First-principles data

[r²SCAN+rVV10] TeSe (Cmcm): theoretical electronic band gap Eg with SOC included = 0.00 eV; vs measured: Se0.5Te0.5 (alloy, P3121): optical gap = 0.75 eV (approximate, nominal composition, optical absorption)
[DFT (r2SCAN)] ZrTiNb14 (Cmmm): bandwidth of hyperbolic dispersion = 0.00 eV, avg. Im ε_inter for λ from 800 to 2500 nm = 39
[DFT (r2SCAN)] MgNiIr2B (P4/mmm): interband part of Im ε(ω) at a photon energy of 0.5 eV = 36, interband part of Im ε(ω) at a photon energy of 0.75 eV = 37, interband part of Im ε(ω) at a photon energy of 1 eV = 29, interband part of Im ε(ω) at a photon energy of 1.25 eV = 27, interband part of Im ε(ω) at a photon energy of 1.5 eV = 28, interband part of Im ε(ω) at a photon energy of 2 eV = 17
[DFT (r2SCAN)] La2NiZn7 (P-4m2): mean Bader basin volume V_Bader of La = 22.8 Å3, mean Bader basin volume V_Bader of Ni = 17.1 Å3, mean Bader basin volume V_Bader of Zn = 17.9 Å3